First-principles data

According to optB88-vdW//rev-vdW-DF2, the reaction chd* → cyclo[CH2CHCHCHCHCH]* + H* on Ru(0001) precovered with 1.9 (EtCp) per nm² (1.59 nm² cell, chd: 1,3-cyclohexadiene) (remark: the same calculation in rev-vdW-DF2 missed its lab check on clean surfaces' barriers; any barrier to entering the layer is left out) has an E<sub>TS</sub> − E(gas-phase reactant) of -1.71 eV.